Computed values

- low-density amorphous structure of InGaZnO₄ at 5.24 grams per cubic centimetre, O atom (bonded to 2 In, 1 Ga and 1 Zn; 2.59 Å from the defect) at an O vacancy holding two H (charge +2; as one H on metal and a hydroxyl; the missing O was bonded to 2 In and 2 Zn; nearest metals In at 2.0 Å, In at 2.2 Å, Zn at 2.2 Å, Zn at 2.3 Å and Ga at 3.4 Å): LAK on r²SCAN geometries (remark: such values missed their lab check; a learned potential made the glass) ¹⁷O quadrupolar coupling constant C_Q 2.31 MHz